Simulation summary

## orthorhombic ZnLiAsO4 (space group Imma, orthorhombic)
HSE06 hybrid DFT results
theoretical band-gap energy: 3.75 eV

## Ca2AsBr (space group R-3m)
HSE06 hybrid DFT results
theoretical band-gap energy: 2.13 eV